First-principles data

When orthorhombic O$_{10}$Ta$_3$V [#38] is calculated with GGA-PBEsol, the calculated min. direct gap is 2.023 eV. When tetragonal Ga$_2$NP [#115] is calculated with WC, the calculated min. direct gap is 0.348 eV. We ran GGA-PBEsol on Zn2GeSiN4 [Pc] (+2% uniaxial strain along [001], other dimensions held) and found that its calculated min. direct gap is 2.550 eV. When rhombohedral Li$_7$NbO$_6$ [#146] (+2% biaxial strain in the (10-10) plane) is calculated with HSE06@PBE, the calculated min. direct gap is 6.029 eV. As measured, GaSe (P-6m2) has a smallest direct gap of 2.13 eV (ε, single crystal, 4.2 K, magneto-optical absorption). We ran GW (G0W0 from PBE) on ε-GaSe and found that its calculated min. direct gap is 1.711 eV. When trigonal Ga$_8$S$_3$Se$_3$Te$_2$ [#156] is calculated with PBE+D3(BJ), the calculated min. direct gap is 0.280 eV. When Cd6S4TeSe [R3] is calculated with HSE06@PBE, the calculated min. direct gap is 1.615 eV. When In3B2N5 [R3m] is calculated with HSE, the calculated min. direct gap is 1.381 eV. When a sheet of BiGeSbTe4 is calculated with HSE06@PBE, the calculated min. direct gap is 1.271 eV. We ran PBEsol0 on rhombohedral Si$_3$Sn [#160] and found that its calculated min. direct gap is 1.567 eV. We ran GW (G0W0 from PBE) on trigonal AsIMgZn [#156] and found that its calculated min. direct gap is 1.423 eV. When orthorhombic AsGa$_3$P$_2$ [#44] is calculated with PBEsol0, the calculated min. direct gap is 2.861 eV.